Computed values

Calculations on vacancy-assisted hafnium migration in AlOs (Pm-3m) (starting from an Hf_Os–V_Os pair, whose minimum-energy arrangement puts Hf on the Al sublattice) with RPBE on r²SCAN geometries (remark: the same calculation in r2SCAN missed its lab check; an upper bound) yield an activation energy of diffusion at a fixed vacancy concentration of 2.69 eV.
Calculations on vacancy-assisted rhodium migration in cobalt disilicide (Fm-3m) (on the Co sublattice, in a pair with one Co vacancy) with PBEsol on r²SCAN geometries (remark: the same calculation in r2SCAN missed its lab check; an upper bound) yield an activation energy of diffusion at a fixed vacancy concentration of 2.41 eV.
With PBEsol on r²SCAN geometries, we obtain for vacancy-assisted rhenium migration in ditungsten carbide (P-31m) (on the W sublattice, in a pair with one W vacancy) (remark: the same calculation in r2SCAN missed its lab check) an activation energy of diffusion at a fixed vacancy concentration of 2.55 eV.
Calculations on vacancy-assisted ruthenium migration in iridium monosilicide (Pnma) (Ir-substitutional, in a pair with V_Ir, axes chosen so that c > a > b) with optB86b-vdW on r²SCAN geometries (remark: the same calculation in r2SCAN missed its lab check; an upper bound) yield an activation energy of diffusion at a fixed vacancy concentration of 2.55 eV.